PET-OMat-S (machine-learned potential) run on FeAg8 in I4/mmm (remark: without LO-TO splitting) finished: maximum zone-center phonon frequency (no LO-TO splitting) = 153 1/cm
DFT (PBEsol) run on Lu3In5 in Cmmm, constrained to the Sc3In5 lattice finished: elastic-constant Debye temperature T_D = 246.4 K